First-principles data

BaCaScNbO6 (space group F-43m) was studied in WC (remark: doubtful: it includes the strain energy of another functional's geometry), where its mixing energy relative to Ba2ScNbO6 and Ca2ScNbO6 in the Fm-3m structure equals 9.077 meV/atom.